Crystal & Space group & Theory & Theoretical band gap with spin-orbit coupling [eV] \\
\hline
Li$_{8}$Ti$_{4}$O$_{11}$ & P1 & HSE & 1.45 \\
Ag$_{4}$SiTe$_{5}$ & I4 & HSE & 0.00 \\
HgIn$_{4}$Te$_{3}$ & Pmn2$_{1}$ & HSE & 0.00 \\
MnIrSi & Pnma & r²SCAN & 0.00 \\
Rb$_{5}$PtAs$_{2}$ & P6$_{3}$/mmc & r2SCAN+rVV10 & 0.08 \\
AgAuP$_{4}$ & Cmmm & HSE & 0.00 \\
HfZrIrPd & F$\bar{4}$3m & r²SCAN & 0.00 \\
Na$_{5}$AmO$_{4}$ & Immm & r²SCAN & 0.00 \\
HfPd$_{9}$Ga$_{2}$ & P4/mmm & r²SCAN & 0.00 \\
MgAg$_{2}$Au & I$\bar{4}$m2 & r²SCAN & 0.00 \\
NaW$_{2}$O$_{2}$Cl$_{6}$ & Imm2 & r2SCAN+U+rVV10 & 0.00 \\
Y$_{4}$AuSe$_{3}$ & Cmmm & r²SCAN & 0.00 \\
PdSnTe$_{4}$ & P2/m & HSE & 0.00 \\
As$_{2}$Te$_{5}$ & C2/m & HSE & 0.00 \\
Mg$_{5}$Au$_{3}$ & I4/mcm & r²SCAN & 0.00 \\
TiPt$_{2}$Al$_{4}$ & R$\bar{3}$m & r²SCAN & 0.00 \\
Mg2PdPt6 & P42/mnm & r²SCAN & 0.00 \\
Zr6IrAl2 & P-62m & r²SCAN & 0.00 \\
Sr$_{7}$Ca$_{2}$Al$_{3}$O$_{12}$F$_{3}$ & P1 & HSE & 6.03 \\
Cu$_{2}$SnP$_{2}$ & P$\bar{3}$m1 & HSE & 0.00 \\
SrRu2Sb2 & I4/mmm & r²SCAN & 0.00 \\
Y$_{4}$ScIr$_{5}$ & P4/mmm & r²SCAN & 0.00 \\
PaCuGeO & P4/nmm & HSE & 0.00 \\
Ba$_{2}$CaPt$_{2}$ & Immm & r²SCAN & 0.00 \\
Ca3Pd4Sn2P2 & P-3m1 & HSE & 0.00 \\
Ta$_{4}$WRh & P4/mmm & r²SCAN & 0.00 \\
Pd$_{3}$Pt$_{2}$Au & P4/mmm & r²SCAN & 0.00 \\
La3SbSe2 & P-3m1 & HSE & 0.00 \\
Y$_{6}$BiSb$_{3}$As$_{2}$ & C2/m & HSE & 0.00 \\
MgAu$_{8}$Ge$_{2}$ & C2/m & r²SCAN & 0.00 \\
Mg$_{6}$InSn$_{5}$ & Immm & r²SCAN & 0.00 \\
HgPtBr$_{5}$ & C2/c & r2SCAN+rVV10 & 0.00 \\